First-principles data

* Sc<sub>2</sub>MgCu<sub>2</sub> (space group P4/mbm, No. 127): DFT (r2SCAN) (remark: metallic, and in good metals electrons carry most of the heat) Debye sound velocity 2.47 km/s, longitudinal sound velocity along the fastest direction 5.28 km/s, minimum acoustic velocity v<sub>min</sub> over all propagation directions 1.95 km/s, Z<sub>ac</sub> (polycrystalline) 21.7 MRayl, Cahill minimum thermal conductivity κ<sub>min</sub> at 300 K 0.69 W/m·K